Simulation summary

We ran r²SCAN on charge-compensated Y-doped tetragonal Hf₀.₅Zr₀.₅O₂ (P42/nmc) with Y on 18.8% of cation sites and vacancies on 4.69% of O sites (stress-free, one quasi-random Hf13Zr13Y6O61 cell) (remark: not checked against measurements; the tetragonal cell is distorted, and is tetragonal only on average; nearer to cubic than to tetragonal) and found that its mean high-frequency relative permittivity is 4.69.

We ran r²SCAN on HfO₂:Sr (monoclinic P21/c, Sr = 6.25% of cations, compensating V_O = 3.12% of O sites, adjacent cation planes ⊥ polar-phase b filled sequentially with Sr) (stress-free, Hf30Sr2O62 cell) (remark: not checked against measurements) and found that its mean high-frequency relative permittivity is 4.43.

We ran r²SCAN on tetragonal (P42/nmc) HfO2 with Y on 12.5% of the cation sites and compensating vacancies on 3.12% of the O sites, with the dopants clustered on neighbouring sites (stress-free, Hf28Y4O62 cell) (remark: not checked against measurements; the tetragonal cell is distorted, and is tetragonal only on average; the cell is held, and may deform if free) and found that its mean high-frequency relative permittivity is 4.59.

When Hf₀.₅Zr₀.₅O₂ in the tetragonal P42/nmc phase with 6.25% tin substitution on the cation sublattice (clamped to the polar phase's (001) plane at 0% biaxial strain, in its own lowest orientation, one quasi-random Hf15Zr15Sn2O64 cell) is calculated with LDA (remark: not checked against measurements), the mean high-frequency relative permittivity is 5.34.

When scandium-doped ZrO₂, monoclinic P21/c polymorph, 12.5% cation-site substitution, 3.12% of O sites vacant as compensation (stress-free, one quasi-random Zr28Sc4O62 cell) is calculated with PBEsol (remark: not checked against measurements), the mean high-frequency relative permittivity is 5.17.

When tetragonal (P42/nmc) HfO2 with Sr on 3.12% of the cation sites and compensating vacancies on 1.56% of the O sites (clamped to the polar phase's (111) plane at +2% biaxial strain, in its own lowest orientation, one quasi-random Hf31SrO63 cell) is calculated with LDA (remark: not checked against measurements; the tetragonal cell is distorted, and is tetragonal only on average), the mean high-frequency relative permittivity is 5.08.

We ran r²SCAN on polar orthorhombic (Pca21) HfO2 with Ba on 3.12% of the cation sites and Nb on 6.25% of the cation sites (stress-free, one quasi-random Hf29Nb2BaO64 cell) (remark: not checked against measurements) and found that its mean high-frequency relative permittivity is 4.82.

When monoclinic (P21/c) ZrO₂ where Al and Ga occupy 6.25% and 6.25% of the cation sites and compensating vacancies occupy 3.12% of the O sites (stress-free, one quasi-random Zr28Al2Ga2O62 cell) is calculated with r²SCAN+rVV10 (remark: not checked against measurements), the mean high-frequency relative permittivity is 4.69.

We ran LDA on the monoclinic polymorph of HfO₂ (P21/c) with 75% overall cation-site Zr occupancy built up by filling adjacent cation layers in turn parallel to the bc plane of the polar phase (stress-free, Zr24Hf8O64 cell) (remark: not checked against measurements) and found that its mean high-frequency relative permittivity is 5.22.

We ran PBEsol on P42/nmc tetragonal HfO₂ containing 3.12% scandium and 3.12% tantalum on the metal sites (stress-free, one quasi-random Hf30ScTaO64 cell) (remark: not checked against measurements; the cell is held, and may deform if free) and found that its mean high-frequency relative permittivity is 5.20.

We ran r²SCAN on (Sr, W) co-doped monoclinic ZrO₂ (P21/c) with 3.12% Sr and 3.12% W on the cation sites (stress-free, one quasi-random Zr30SrWO64 cell) (remark: not checked against measurements) and found that its mean high-frequency relative permittivity is 4.89.

When HfO₂, tetragonal, S.G. P42/nmc, N on 3.12% of anion sites, compensating O vacancies on 1.56% of O sites (clamped to the polar phase's (111) plane at -2% biaxial strain, in its own lowest orientation, Hf32O61N2 cell) is calculated with r²SCAN+rVV10 (remark: not checked against measurements; the tetragonal cell is distorted, and is tetragonal only on average), the mean high-frequency relative permittivity is 4.80.